Computed values

Mn5Si3O12 (Ia-3d) by SCAN -> spin moment per Mn atom 4.37 μ_B